formula & symmetry & system & functional & surface energy [J/m2] \\
\hline
Ir10Be3Ga7 & P4mm & (001) surface & DFT-r2SCAN & 2.0 \\